Crystal & Symmetry & System & Theory & Result \\
\hline
Fe & Im$\bar{3}$m, no. 229 & tensile loading in the [111] direction, uniaxial stress state & GGA-PBEsol & magnetic moment per 1-atom cell at 12.5% tensile strain 2.24 μ_B; magnetic moment per 1-atom cell at 15% tensile strain 2.26 μ_B; magnetic moment per 1-atom cell at 17.5% tensile strain 2.27 μ_B; magnetic moment per 1-atom cell at 20% tensile strain 2.29 μ_B; magnetic moment per 1-atom cell at 22.5% tensile strain 2.3 μ_B \\
AlN & P63mc & ordered alloy with Zn on 1 of 8 Al sites, wurtzite structure, neutral Al7ZnN8 cell of symmetry P3m1, in shear on (10-10) along [-12-10], other stresses relaxed & r²SCAN & total magnetic moment per 16-atom cell at 17.5% shear strain 0.87 μ_B; total magnetic moment per 16-atom cell at 21% shear strain 0.66 μ_B; total magnetic moment per 16-atom cell at 23.3% shear strain 0.51 μ_B; total magnetic moment per 16-atom cell at 24.5% shear strain 0.44 μ_B; total magnetic moment per 16-atom cell at 26.2% shear strain 0.40 μ_B; total magnetic moment per 16-atom cell at 28% shear strain 0.38 μ_B \\